With HSE06 on r2SCAN geometries, we obtain for an H atom (of a hydroxyl; nearest O at 0.989 and 1.87 Å; its O has In at 2.11 Å (which has 5 O), In at 2.25 Å (5 O), In at 2.31 Å (6 O)) at interstitial H (charge +1; as a hydroxyl; nearest metals In at 2.5 Å, In at 2.6 Å, Ga at 2.6 Å, In at 2.6 Å and In at 2.7 Å) in amorphous indium gallium oxide with an atomic In:Ga ratio of 2:1 (remark: such values missed their lab check, which had only other elements; a learned potential made the glass) a NQCC C_Q for ²H of 0.222 MHz and a quadrupole asymmetry parameter η of 0.06. Calculations on an H atom (of a hydroxyl; nearest O at 0.970 and 2.23 Å; its O has Ga at 2.02 Å (which has 5 O), Zn at 2.02 Å (5 O), Ga at 2.08 Å (5 O)) at interstitial H (charge +1; as a hydroxyl; nearest metals Ga at 2.4 Å, Ga at 2.7 Å, Zn at 2.7 Å, Ga at 2.8 Å and Ga at 3.2 Å) in amorphous InGaZnO4 (a-InGaZnO4) with LAK on r2SCAN geometries (remark: such values missed their lab check, which had only other elements; a learned potential made the glass; includes a lasting rearrangement of the glass) yield a NQCC C_Q for ²H of 0.284 MHz and a quadrupole asymmetry parameter η of 0.01.